Calculated properties

At the rev-vdW-DF2//r2SCAN+rVV10 level, the reaction O-Ge(OMe)3* + Se(SiMe3)2 → O-Ge(OMe)2(Se(SiMe3))* + SiMe3(OMe) (ligand swap with a co-reactant; following O-H* + Ge(OMe)4 → O-Ge(OMe)3* + MeOH; the grafted Ge is bonded to one O of the surface) on hydroxylated α-cristobalite SiO2(101) (single silanols, 4.9 OH/nm²) (periodic cell with a 1.63 nm² cross section) (remark: not checked against measurements) shows an initial-state adsorption energy ΔE_ads (negative if energetically favourable) of -0.63 eV, a ΔE from infinitely separated reactants to infinitely separated products of -0.94 eV, a ΔE from infinitely separated reactants to infinitely separated products for the best of the sites tested of -1.03 eV, an energy of the adsorbed products relative to the separated reactants, prior to desorption of -1.41 eV and a ΔE for desorption of the volatile product of 0.47 eV.